| Crystal | Space group | Case | Method | Result |
|---|---|---|---|---|
| ZnIn4P4S | R3m | - | MACE-MPA-0 (machine-learned potential) | lowest zone-centre optic mode frequency (negative when imaginary) 38.70 cm-1 |
| orthorhombic CsNa₂Bi | No. 59 | - | DFT (r2SCAN) | lowest zone-centre optic mode frequency (negative when imaginary) 36.20 cm-1 |
| monoclinic TiRhAg | No. 15 | - | PET-OMat-S (machine-learned potential) | lowest zone-centre optic mode frequency (negative when imaginary) 72.94 cm-1 |
| hexagonal FeB | No. 187 | - | DFT (LDA) | lowest zone-centre optic mode frequency (negative when imaginary) 593.5 cm-1 |
| LaZnGe | Imma | - | MACE-MPA-0 (machine-learned potential) | lowest zone-centre optic mode frequency (negative when imaginary) 33.54 cm-1 |
| rhombohedral RbAsTe₂ | No. 160 | - | DFT-PBEsol | lowest zone-centre optic mode frequency (negative when imaginary) 58.77 cm-1 |
| trigonal TaTiSiC₃ | No. 156 | - | MACE-MPA-0 (machine-learned potential) | lowest zone-centre optic mode frequency (negative when imaginary) 85.81 cm-1 |
| D022 VNi₃ | - | [100]–[001] shear strain: +3.38% | PET-OMat-S (machine-learned potential) | lowest zone-centre optic mode frequency (negative when imaginary) 197.9 cm-1 |
| orthorhombic Li₂MgI₄ | No. 65 | - | DFT-PBEsol | lowest zone-centre optic mode frequency (negative when imaginary) 52.05 cm-1; ε∞ (isotropic average) 4.307; static refractive index n(0) averaged over directions 2.075 |
| monoclinic CaZnAl | No. 12 | - | DFT-PBEsol | lowest zone-centre optic mode frequency (negative when imaginary) 103.0 cm-1; λ 0.374; 300 K electron mean free path 7.734 nm |
| chalcopyrite AgInSe2 | I-42d | - | hybrid DFT (HSE06) | lowest zone-centre optic mode frequency (negative when imaginary) 30.83 cm-1 |
| orthorhombic In₆PAs₄Sb | No. 25 | - | GFN1-xTB (tight binding) | lowest zone-centre optic mode frequency (negative when imaginary) -27.65 cm-1 |